Simulation summary

An N atom (bonded to 1 H at 1.02 Å and 3 Si at 1.87 to 1.94 Å; bonded to the added H; 1.0 Å into the 4H-SiC from the interface at the C face (000-1) of 4H-SiC) at interstitial H (charge +1; at the interface at the C face (000-1) of 4H-SiC) in a stack of nitrided SiO2 on the (0001) and (000-1) faces of 4H-SiC was studied in r²SCAN ΔSCF on HSE06 geometries (remark: atoms' shifts narrowly missed their lab check; one small model of the interface), where its core-level N 1s binding energy (from the valence band maximum of 4H-SiC, calibrated to one measured line) equals 399.12 eV.

An N atom (in C12H29N3Ta; bonded to C and Ta) of the adsorbed product of the step O-H* + Ta(NtBu)(NEt2)3 → O-Ta(NtBu)(NEt2)2* + HNEt2 on hydroxylated (001) face of monoclinic-phase ZrO2 bearing 7.5 bridging OH groups per square nanometer (surface coverage 0.93 nm⁻²) was studied in r²SCAN ΔSCF on r²SCAN+rVV10 geometries (remark: its lab check passed, but had no case like this; the product may have lower forms), where its core-level N 1s binding energy (from the vacuum level of the adsorbate-free surface, calibrated to one measured line) equals 401.27 eV.

A surface N atom (bonded to H and Si, and to W of the adsorbate; level with the adsorbate-free surface's top heavy atom) beside intact adsorbed WF6 on β-Si3N4 (10-10) facet functionalized with NH2 at 4.5/nm² and NH at 4.5/nm² (surface coverage 0.76 nm⁻²) was studied in PBEsol ΔSCF on r²SCAN+rVV10 geometries (remark: its lab check passed, but had no case like this; a bond of the surface opens), where its core-level N 1s binding energy (from the vacuum level of the adsorbate-free surface, calibrated to one measured line) equals 402.07 eV and its core-level N 1s binding-energy shift (relative to the substrate's own line) equals 0.59 eV.

Within HSE06 ΔSCF on r²SCAN+rVV10 geometries, an N atom (in C9H24HfN3; bonded to 2 C and Hf; one of 3 alike) of the adsorbed product of the step O-H* + Hf(NEtMe)4 → O-Hf(NEtMe)3* + HNEtMe on hydroxylated α-Al2O3(0001) (5.1 terminal OH/nm², 5.1 bridging OH/nm²) (surface coverage 0.73 nm⁻²) (remark: its lab check passed, but had no case like this; the product may have lower forms) is found to have a core-level N 1s binding energy (from the vacuum level of the adsorbate-free surface, calibrated to one measured line) of 402.49 eV.